## V_O defect in the interface region of a-Al2O3 on a-In3GaZn2O8, 2.6 Å into the amorphous In3GaZn2O8 from interface 1, total charge +2, reaction: among the atoms of H in the O vacancy + H on a nearby anion, a step that breaks In-H, Zn-H and O-H and forms In-H and O-H
HISS + transition-state theory with a kT/h prefactor results
remark: one path at one site in one model; a more direct path may be much lower; not checked against measurements
base-10 logarithm of the zero-point-corrected forward rate in s⁻¹ at 125 °C: -10.9
base-10 logarithm of the zero-point-corrected forward rate in s⁻¹ at 400 °C: -0.9
log10 of the reverse-reaction rate per second with zero-point vibrational energy correction, 125 °C: -9.3
log10 of the reverse-reaction rate per second with zero-point vibrational energy correction, 400 °C: 0.0

## amorphous Al2O3 with 7.2 OH per 100 Å² of surface, MoCl5 adsorbed on a full inhibitor layer of phenol (bound by phenol + OH* → C6H5O* + H2O; 3.6 per nm²), less one molecule per cell,, A = 1.11 nm², P = 10 Pa
transition-state theory on rev-vdW-DF2//r²SCAN+rVV10 results
remark: not checked against measurements; one patch of a glass that a learned potential made; the slab has a lower form; with estimated vibrations
common logarithm of the fraction of sites occupied by the intact molecule at equilibrium at 400 °C, disregarding reactions: -5.2